crystal & symmetry & system & functional & calculated bandgap energy [eV] \\
\hline
CSi5 & Amm2 & - & DFT (PBE) & 0.0 \\
monoclinic In5GaBAlP8 & Pm, No. 6 & - & HSE06@PBE & 1.1 \\
Lu2TaNbO8 & P2 & - & hybrid DFT (HSE06) & 5.1 \\
Si3N4 & - & (0001)-oriented slab, about 7 Å thick, with Sb for the outermost N & DFT (PBE) & 1.5 \\